1. Cs$_{2}$PbMnF$_{6}$ (Fm-3m): r2SCAN+U computed band-gap energy 3.96 eV
2. CaGdZr$_{3}$N$_{5}$ (R3m): r²SCAN computed band-gap energy 0.00 eV